Calculated properties

| formula | symmetry | case | functional | remark | result |
|---|---|---|---|---|---|
| MgZn$_{4}$O$_{5}$ | Cm, No. 8 | (100) biaxial strain, ε = +0.5% | rigid-ion Morse (force field) | - | volume 11.8 Å³/atom |
| Sb3B5N8 | P3m1 | - | DFT-LDA | doubtful: it includes the strain energy of another functional's geometry | formation energy 0.00 eV/atom |